DFT results

With PBEsol ΔSCF on r2SCAN+rVV10 geometries, we obtain for a C atom (bonded to O and Co; one of 5 alike) of intact adsorbed dicobalt hexacarbonyl tert-butylacetylene on bare monoclinic HfO2(-111) (coverage 0.76 per nm²) (remark: its lab check passed, but had no case like this; at best metastable, as a reacted form is lower; less sure, as electrons probably drifted into a level that the hole pulls down) a C 1s binding energy (referenced to the vacuum level of the adsorbate-free surface, calibrated to one measured line) of 292.20 eV.
With ωB97X-D3(BJ), we obtain for gaseous W(CO)4(PMe3)⁺ (doublet, cation of: tetracarbonyl(trimethylphosphine)tungsten) a largest ∠C–W–P of 171 °.
Calculations on a scandium-on-hafnium substitution in ordered Hf0.5Zr0.5O2 [Pc] (overall spin moment 2 μB when the defect charge is +1, 1 μB when it is 0) with HSE06 (remark: the same atoms are lower as another defect; the host also self-traps holes; from an extrapolated curve; such barriers missed their lab check, and real ones can be far lower) yield a classical hole-capture energy barrier from the crossing of the configuration-coordinate curves, initial charge 0 of 0.08 eV and a Marcus activation energy for hole capture by the defect in charge state 0 of 0.09 eV.
Calculations on Al on In's site next to N on O's site in bixbyite In2O3 [Ia-3] (charge 0, C1 symmetry) with HSE06 at r2SCAN's lattice yield a N-Al bond distance at the defect site of 2.012 Å and an average Al–O bond length over 5 bonds to the defect Al of 1.997 Å.
With r2SCAN, we obtain for an O atom (bonded to 2 In and 2 Ga; 3.18 Å from the defect) at interstitial H (charge +1; as a hydroxyl; nearest metals Ga at 2.4 Å, In at 2.6 Å, In at 2.7 Å, In at 3.4 Å and In at 3.6 Å) in amorphous In-Ga mixed oxide with a molar In-to-Ga ratio of 3:1 (remark: not checked against measurements; a learned potential made the glass; without the cell's charged background, about 0.2 eV higher per unit of positive charge; with the core hole its sign may differ) a ΔE_B(O 1s, initial state) with respect to the pristine-film O average of 0.26 eV and an initial-state O 1s core-level binding energy shift relative to the same atom in the defect-free structure of 0.15 eV.
Calculations on the reaction NH2(g) + H* → NH3(g) (abstraction by a radical) at a surface C atom on hydrogen-covered diamond (001) with 2×1 periodicity (cell cross-section 1.01 nm² parallel to the surface) with transition-state theory on HSE06-D3(BJ)//r2SCAN+rVV10 (remark: r2SCAN+rVV10 missed its lab check on barriers) yield a common logarithm of the barrier-crossing frequency per free site, in s⁻¹, from the gas at 1 Torr and 700 °C of 3.1, a common logarithm of the barrier-crossing frequency per free site, in s⁻¹, from the gas at 1 Torr and 900 °C of 3.3 and a common logarithm of the barrier-crossing frequency per free site, in s⁻¹, from the gas at 1 Torr and 1100 °C of 3.5.
With PBEsol on r2SCAN+rVV10 geometries, we obtain for (001)-oriented tetragonal P4mm PbTiO3 sandwiched between SrO-terminated SrRuO3(001) (bottom) and Ag(001) (top), with the electrodes shorted (film of 17 cation planes, TiO2-terminated on both sides, cubic SrRuO3 perovskite and fcc silver adopting the film's in-plane lattice, abrupt single-domain model, polarized away from the top interface by spontaneous reversal from the opposite polarity) (remark: the same calculation in HSE06 missed its lab check; the top electrode is strained by up to 5.0%; sensitive to the k-mesh; carriers spilled into the film in r2SCAN+rVV10, so barriers and fields reflect a pinned band edge, not the interface) an E_C − E_F at the interface that the polarisation points away from of 0.75 eV, a φ_Bn at the interface where P points from the film into the electrode of -0.32 eV, a p-type Schottky barrier with polarisation pointing away from the interface of 0.88 eV and a depth of the valence-band maximum below the electrode Fermi level (P toward the interface) of 1.95 eV.
Calculations on migration of the copper interstitial in α-quartz germanium(IV) oxide [P3_121] (path: the lowest for long-range travel along one line, charge +2) with r2SCAN (remark: a rival form or path lies close; not checked against measurements) yield a migration volume (positive if pressure raises the barrier) of 2.3 Å3.
Calculations on the gas-phase formation of MoO(NH2)3Cl and HCl from MoO(NH2)2Cl2 and NH3 by protonolysis with PBE0-D3(BJ)//ωB97X-D3(BJ) (remark: the same calculation in ωB97M-V missed its lab check on transition metals' reaction enthalpies) yield a ΔH_r(T = 298 K) of 39.1 kJ mol⁻¹.
Calculations on a regular Ge-Si bond near the SiO2/Ge(001) interface (mixed Ge/O/Si coordination (2/1/1), 0.2 Å inside a-SiO2 from interface 2) with HISS (remark: one site in one model; one charge is only metastable; a lower state of another sort isn't counted; includes a wider rearrangement of the stack; the defect moves or rebonds away from this site; the same calculation in HSE06 missed its lab check) yield an ε(+1/0) − E_VBM, Ge of -0.11 eV.
With RPBE//rev-vdW-DF2, we obtain for adsorbed CHOH on Mo(321) with preadsorbed N(CH3)2 at 3.6 per nm² (1.11 nm² of surface per periodic cell) (remark: the same calculation in rev-vdW-DF2 missed its lab check on clean surfaces; an adsorbed state may be short-lived) a ΔE_form with CH4, H2O and H2 gases as the energy reference of 2.36 eV and a change in E_ads with respect to the pristine surface (positive = less strongly bound) of 0.63 eV.
With PBEsol (partly with r2SCAN force constants) + T-matrix, we obtain for an antimony-on-boron substitution in boron nitride (BN) [F-43m] (charge state +2) (remark: not checked against measurements; the defect's scattering is probably a little low; a charged defect's resonance can depend on the cell's size; from a small supercell, whose images affect the defect strongly) a lowest resonance frequency of phonon scattering from scattering phase shifts, sharp and broad resonances alike of 5.4 THz.